Formula	Symmetry	System	Theory	Result
Al2PSb	C2/m	on the lattice of Ga2PSb	GGA-PBEsol	lowest optical phonon at the zone centre (negative if imaginary) 98.63 cm⁻¹
TaZrMo4	F-43m	on the lattice of HfZrMo4	GGA-PBEsol	lowest optical phonon at the zone centre (negative if imaginary) 122.0 cm⁻¹
CrB-type NiB	-	+2.25% shear strain between [100] and [010]	GGA-PBEsol	lowest optical phonon at the zone centre (negative if imaginary) 207.9 cm⁻¹
Ba2GeSe4	Ama2	-1.6% biaxial strain in the (001) plane	r²SCAN	lowest optical phonon at the zone centre (negative if imaginary) 33.14 cm⁻¹; mean electronic relative permittivity 5.351; long-wavelength refractive index (mean over directions) 2.313
Sr3La3AlGa2Si3	C2	-	GGA-PBEsol	lowest optical phonon at the zone centre (negative if imaginary) 79.03 cm⁻¹
CsNaTe	P-6m2	-	vdW-DF3-opt1	lowest optical phonon at the zone centre (negative if imaginary) 51.19 cm⁻¹
SrAuP	P-6m2	-	SevenNet-l3i5 (machine-learned potential)	lowest optical phonon at the zone centre (negative if imaginary) 57.27 cm⁻¹
ordered Sn0.5Ge0.5	P3m1	+1.5% biaxial strain in the (11-20) plane	GGA-PBEsol	lowest optical phonon at the zone centre (negative if imaginary) 34.43 cm⁻¹
Ni4ZnCuAl2	Cmmm	-	HSE	lowest optical phonon at the zone centre (negative if imaginary) 94.15 cm⁻¹
Y2ZrAg3	P-3m1	-	PET-OMat-S (machine-learned potential)	lowest optical phonon at the zone centre (negative if imaginary) 51.74 cm⁻¹
CaMgZn2Al	I-4m2	-	GGA-PBEsol	lowest optical phonon at the zone centre (negative if imaginary) 104.0 cm⁻¹
Zr3GeO8	Pmmm	-	r2SCAN+D3(BJ)	lowest optical phonon at the zone centre (negative if imaginary) 66.92 cm⁻¹; mean electronic relative permittivity 4.684; long-wavelength refractive index (mean over directions) 2.164